DFT results

PBE run on MnP-type tungsten phosphide (Pnma, no. 62), +2.25% (001) biaxial strain finished: distance from P to its farthest first-shell neighbor = 2.914 angstrom, out-of-plane strain normal to (001) = -1.744 %
r2SCAN run on Al4NPAs2 (Cm, no. 8), -1.5% (001) biaxial strain finished: distance from P to its farthest first-shell neighbor = 2.379 angstrom, out-of-plane strain normal to (001) = 1.185 %